DFT results

LDA gives Mo2SeTe3 (space group P3m1) a theoretical energy gap of 0.52 eV.